Calculated properties

Compound & Space group & Case & Functional & Remark & Hole effective mass m_h* harmonically averaged over directions [m_0] \\
\hline
SnZnSi2O6 & C2/c & +1.5% biaxial strain in the (100) plane & r²SCAN & doubtful & 4.212 \\